Calculated properties

Calculations on a (11-20) slab of Be2Hf in P6/mmm (7.5 Å thin film) with r²SCAN+SOC (remark: doubtful: it includes the strain energy of another functional's geometry) yield a surface energy of 2.74 J/m².